- GaCoNiV (space group #216), in the VIrCoGa lattice: PBEsol density of states within about 0.2 eV of the Fermi energy 1.236 states/eV per atom, ⟨vF⟩ 1.663 10⁵ m/s, spin polarization near EF -30.09 %, maximum atom-resolved spin moment 0.729 μ_B
- Ni6Mn2Co (space group #12), in the CoPd2Ni6 lattice: r2SCAN density of states within about 0.2 eV of the Fermi energy 0.673 states/eV per atom, spin polarization near EF -57.00 %, maximum atom-resolved spin moment 3.605 μ_B
- Ag5Ti (space group #65): PBEsol density of states within about 0.2 eV of the Fermi energy 0.789 states/eV per atom, spin polarization near EF 31.39 %, Hill-averaged shear modulus GH 37.02 GPa, E_Hill 100.7 GPa, maximum atom-resolved spin moment 0.787 μ_B, Hill-averaged Poisson ratio 0.360
- FeY2C2 (space group #12), -3% equibiaxial strain in (001): PBEsol density of states within about 0.2 eV of the Fermi energy 0.590 states/eV per atom, spin polarization near EF 12.24 %, maximum atom-resolved spin moment 0.509 μ_B, elastic strain energy 24.29 meV per atom, average in-plane stress (tensile positive) -8.654 GPa
- Ni2PdPtFe4 (space group #65), P = 10 GPa: PBEsol+SOC density of states within about 0.2 eV of the Fermi energy 0.615 states/eV per atom, maximum atom-resolved spin moment 2.627 μ_B, largest magnitude of the atomic orbital moment μL 0.048 μ_B
- Au6In2SnSb (space group P-6m2): r2SCAN density of states within about 0.2 eV of the Fermi energy 0.452 states/eV per atom
- AlPtTa6 (space group #200), in the V6PtAl lattice: BLYP density of states within about 0.2 eV of the Fermi energy 1.099 states/eV per atom
- Pd2B (space group #58), -2.4% uniaxial strain parallel to [010]: PBEsol density of states within about 0.2 eV of the Fermi energy 0.273 states/eV per atom, elastic strain energy 1.851 meV per atom, σ (uniaxial, tension positive) -1.798 GPa
- CrVTi3N5 (space group #160), -1% equibiaxial strain in (0001): r2SCAN density of states within about 0.2 eV of the Fermi energy 0.451 states/eV per atom, spin polarization near EF 11.14 %, maximum atom-resolved spin moment 2.395 μ_B
- Pb2Tl2KCs (space group #99): HSEsol (remark: doubtful: the k-mesh, or the interpolation on it, may be too coarse) density of states within about 0.2 eV of the Fermi energy 0.192 states/eV per atom
- ordered MnGa0.2Al0.8 (space group #123): PBEsol density of states within about 0.2 eV of the Fermi energy 0.929 states/eV per atom, spin polarization near EF -79.01 %, maximum atom-resolved spin moment 1.852 μ_B
- InPd3Mg4 (space group #123), -1.2% uniaxial strain parallel to [001]: rSCAN density of states within about 0.2 eV of the Fermi energy 0.322 states/eV per atom
- Sn2MnMo3C2 (space group #156), in the Mo3MnGa2C2 lattice: BEEF-vdW density of states within about 0.2 eV of the Fermi energy 0.586 states/eV per atom, spin polarization near EF -16.72 %, maximum atom-resolved spin moment 1.331 μ_B
- PdCo4Fe3 (space group #6), under biaxial strain of +1.5% in the (001) plane, other dimensions fixed: PBEsol density of states within about 0.2 eV of the Fermi energy 0.888 states/eV per atom, spin polarization near EF -67.33 %, maximum atom-resolved spin moment 2.698 μ_B, average in-plane stress (tensile positive) 6.180 GPa
- B20 AlPt (space group #198), under uniaxial strain of +1.5% in the [110] direction, other dimensions fixed: r²SCAN+SOC density of states within about 0.2 eV of the Fermi energy 0.195 states/eV per atom, elastic strain energy 3.071 meV per atom, σ (uniaxial, tension positive) 4.412 GPa
- HfPd8 (space group I4/mmm): vdW-DF-C09 density of states within about 0.2 eV of the Fermi energy 0.911 states/eV per atom
- CoPd2Mn (space group #139): r2SCAN density of states within about 0.2 eV of the Fermi energy 0.544 states/eV per atom, ⟨vF⟩ 4.396 10⁵ m/s, spin polarization near EF -52.82 %, maximum atom-resolved spin moment 3.915 μ_B
- SnIn2STe2 (space group #156), in the In2GeSTe2 lattice: PBEsol density of states within about 0.2 eV of the Fermi energy 0.503 states/eV per atom
- Hg2SnSTe2 (space group #44): vdW-DF2 density of states within about 0.2 eV of the Fermi energy 0.333 states/eV per atom
- DyNaO2 (space group #166): OFR2 (remark: doubtful: the average over energy may be far from the value at the Fermi level itself, and can even change the other way) density of states within about 0.2 eV of the Fermi energy 1.012 states/eV per atom
- PdHf (space group #129): PBEsol density of states within about 0.2 eV of the Fermi energy 0.825 states/eV per atom, ⟨vF⟩ 2.740 10⁵ m/s, Hill-averaged shear modulus GH 55.60 GPa, E_Hill 148.3 GPa, elastic constant C11 179.1 GPa, elastic constant C12 138.7 GPa
- Fe2YLaCSi2 (space group #8), +1.2% uniaxial strain parallel to [010]: PBEsol density of states within about 0.2 eV of the Fermi energy 0.483 states/eV per atom, elastic strain energy 1.419 meV per atom, σ (uniaxial, tension positive) 2.305 GPa
- Al4Co5Ta (space group #123), P = 3 GPa: PBEsol density of states within about 0.2 eV of the Fermi energy 0.402 states/eV per atom
- Fe3Mn (space group #187): WC density of states within about 0.2 eV of the Fermi energy 1.190 states/eV per atom, ⟨vF⟩ 3.213 10⁵ m/s
- Ga2HgZnBa (space group #44): HSE06 density of states within about 0.2 eV of the Fermi energy 0.360 states/eV per atom, Hill-averaged shear modulus GH 28.71 GPa, E_Hill 71.28 GPa, Hill-averaged Poisson ratio 0.241, longitudinal sound speed in the polycrystalline material 3.351 km s⁻¹, transverse acoustic velocity vT in polycrystalline form 1.957 km s⁻¹
- Hf4Ni3Au (space group Pm): PBEsol density of states within about 0.2 eV of the Fermi energy 0.678 states/eV per atom
- TiLa2CaP4 (space group #10): PBEsol density of states within about 0.2 eV of the Fermi energy 0.228 states/eV per atom
- L12 InNi3, +1.5% [001]/[110] shear strain: OFR2 density of states within about 0.2 eV of the Fermi energy 0.853 states/eV per atom, ⟨vF⟩ 2.600 10⁵ m/s, spin polarization near EF -58.65 %, maximum atom-resolved spin moment 0.279 μ_B, elastic strain energy 0.948 meV per atom, stress in shear 1.618 GPa
- LaInH6 (space group R-3m), on the lattice of LaRhH6: r²SCAN+rVV10 density of states within about 0.2 eV of the Fermi energy 0.071 states/eV per atom
- Zn2LaSrSi2 (space group #164): r2SCAN density of states within about 0.2 eV of the Fermi energy 0.370 states/eV per atom
- Ge3Se2S (space group #38), +1.6% equibiaxial strain in (001): r²SCAN+rVV10 density of states within about 0.2 eV of the Fermi energy 0.061 states/eV per atom, elastic strain energy 2.479 meV per atom, average in-plane stress (tensile positive) 1.132 GPa
- Mn4TaTi (space group #216): rev-vdW-DF2 density of states within about 0.2 eV of the Fermi energy 1.411 states/eV per atom, spin polarization near EF 12.02 %, maximum atom-resolved spin moment 0.737 μ_B